DFT results

Bi3SbTe6, freestanding sheet, +3.2% biaxial strain in its plane | r2SCAN (remark: doubtful) | ionisation energy: 5.6 eV
MnI2, sheet | HSE06 | ionisation energy: 6.5 eV